Simulation summary

Calculations on CaCoH4 (Cmcm) with r²SCAN yield a magnetisation μ_0M of 0.23 T and a spin polarization P at the Fermi energy of 100 %.
Calculations on Ir3S8 (R-3) with HSE yield an effective mass of electrons of 0.96 m_e.
With r2SCAN+U+rVV10, we obtain for Mn(SO4)2 (C2/m) a θ_CW of -19 K.
With r²SCAN, we obtain for Th2OsAg (P21/m) a density of states at the Fermi level with spin-orbit coupling of 0.64 per eV per atom.
With r²SCAN, we obtain for ZrTiSbP (P-3m1) a Bader volume averaged over Zr sites of 14.5 Å3, a Bader volume averaged over Ti sites of 10.7 Å3, a Bader volume averaged over Sb sites of 30.2 Å3 and a Bader volume averaged over P sites of 23.2 Å3.
Calculations on Li2HfTeO6 (R3) with r²SCAN yield an atomic volume of 10.6 Å³ per atom.
Calculations on La2IrIn8 (P4/mmm) with r²SCAN yield a compression modulus of 67 GPa.
With r²SCAN, we obtain for Rb2OsF6 (I4/mmm) a distance to the convex hull of 21 meV per atom, an E_coh per atom of 4.16 eV per atom, a calculated density of 4.96 g/cc and a heat of formation with spin-orbit effects included of -2.497 eV per atom.
With r²SCAN, we obtain for CeAgO(AsO4) (C2/c) a m*_DOS (electrons) of 47 m_e, a conduction band effective density of states N_c at 300 K of 8.1e+21 cm⁻³, a gap to the next-higher conduction band of 0.00 eV, a hole effective mass of 7.3 m_e, a hole DOS effective mass of 11 m_e and a VB effective density of states at 300 K of 9e+20 cm⁻³.
With r²SCAN, we obtain for HfPd6In5 (Cmmm) a Hf 5d orbital occupancy per atom of 2.8, a centroid of the occupied Hf 5d PDOS (E_F = 0) of -3.19 eV, a Pd 4d orbital occupancy per atom of 9.3, a centroid of the occupied Pd 4d PDOS (E_F = 0) of -3.52 eV, an In 5s orbital occupancy per atom of 1.0 and a centroid of the occupied In 5s PDOS (E_F = 0) of -6.72 eV.
Calculations on ZnGaAlSe4 (I-4) with r2SCAN shifted to the HSE06 gap yield a computed absorption onset energy minus bandgap of 0.05 eV, an optical absorption edge at 10 μm⁻¹ (direct transitions only) of 3.58 eV, a direct contribution to the absorption coefficient at 589 nm of 0.00 per μm and an ideal solar conversion efficiency of a 0.5 micron thick PV cell without phonon-assisted absorption of 7.1 %.
Calculations on GdGa (Cmcm) with r²SCAN yield an average imaginary part of the interband relative permittivity (800–2500 nm) of 18.
With r²SCAN, we obtain for RhF4 (Fdd2) a valence band edge splitting ΔE_v between spin channels of 0.32 eV and a spin splitting between the conduction band edges of 1.45 eV.
With r2SCAN+rVV10, we obtain for C12H11IN2O (P-1) a C 2p orbital occupancy per atom of 2.7, a centre of gravity of the occupied C 2p states with respect to the top of the valence band of -4.89 eV, a H 1s orbital occupancy per atom of 0.7, a centre of gravity of the occupied H 1s states with respect to the top of the valence band of -5.39 eV, an O 2p orbital occupancy per atom of 4.7 and a centre of gravity of the occupied O 2p states with respect to the top of the valence band of -2.80 eV.
With r²SCAN, we obtain for HfFeB2 (Pnma) a plasma frequency of 2.62 eV, a Fermi velocity v_F (rms) of 3.04 ×10⁵ m/s, a product of resistivity and mean free path of 23.9 ×10⁻¹⁶ Ω m², a minimum plasma energy ħω_p of 2.53 eV, a maximum plasma frequency of 2.72 eV and a ρλ product along the best axis of 23.3 ×10⁻¹⁶ Ω m².
Calculations on Ta2V3Mn (R-3m) with r²SCAN yield an absolute value of the nuclear quadrupole coupling constant of vanadium of 0.993 MHz, a highest V NQR frequency of 0.212 MHz, a V_zz at the Mn nucleus of -1.26 ×10²¹ V/m², an EFG asymmetry parameter η at the Mn site of 0.00, an absolute value of the nuclear quadrupole coupling constant of manganese of 10.1 MHz and a highest Mn NQR frequency of 3.02 MHz.